Ca1 O6 Sr1 Ti2 (No. 99)
functional: MACE-MPA-0 (machine-learned potential)
volume per atom: 12 Å^3/atom